First-principles data

Fe$_4$ZrY (F$\bar{4}$3m, No. 216) by DFT-r2SCAN => wavelength of the dip in R(λ) 420 nm, reflectivity at the dip 48 %
Ag$_2$Zr$_3$ (I4/mmm, No. 139) by DFT-r2SCAN => wavelength of the dip in R(λ) 440 nm, reflectivity at the dip 51 %